First-principles data

[GGA-PBEsol] lithium aluminum tin oxide (LiAlSn2O6) (R3): effective mass of electrons = 0.32 m0
[r2SCAN+rVV10] lithium rubidium telluride (LiRbTe) (F-43m): effective mass of electrons = 0.29 m0
[MN15-L] Al4PAs3 (P-4m2): effective mass of electrons = 0.31 m0
[PBEsol+U] BiNbO4 (Pbcn): effective mass of electrons = 1.23 m0
[EV93] cadmium indium gallium oxide (Cd2In3GaO8) (R-3m): effective mass of electrons = 0.21 m0
[GGA-PBEsol] copper silver bromide (CuAg3Br4) (P-43m): effective mass of electrons = 0.13 m0
[GGA-PBEsol] CsNaCdSe2 (I-4m2): effective mass of electrons = 0.18 m0
[r²SCAN] thallium silver iridium chloride (Tl2AgIrCl6) (P-3m1): effective mass of electrons = 1.06 m0